Simulation summary

LaFeP in P4/nmm by r²SCAN+rVV10 → mean atomic volume 20 Å³ per atom
SrRe2O8 in P-3m1 by r²SCAN+rVV10 → mean atomic volume 16 Å³ per atom
Sr2RhO4 in I41/acd by r2SCAN → mean atomic volume 14 Å³ per atom
BaCuAl in P4/nmm by r²SCAN+rVV10 → mean atomic volume 29 Å³ per atom
In0.625Mn0.375N in P6_3mc, randomly substituted solid solution by r2SCAN → mean atomic volume 14 Å³ per atom
SiSSe in Ibam, random alloy by r²SCAN+rVV10 → mean atomic volume 26 Å³ per atom
Ga0.75Fe0.25P in F-43m, randomly substituted solid solution by r2SCAN → mean atomic volume 20 Å³ per atom
Ti0.75Hf0.25Si2 in Cmcm, randomly substituted solid solution by r2SCAN → mean atomic volume 15 Å³ per atom
sulvanite-type Cu3NbTe4 by r²SCAN+rVV10 → mean atomic volume 26 Å³ per atom
Ba2Au in C2/m by r²SCAN+rVV10 → mean atomic volume 43 Å³ per atom
MAX-phase Cr2GaN by r2SCAN → mean atomic volume 12 Å³ per atom
V1.25Ru0.75O5 in Pmmn, randomly substituted solid solution by r²SCAN+rVV10 → mean atomic volume 12 Å³ per atom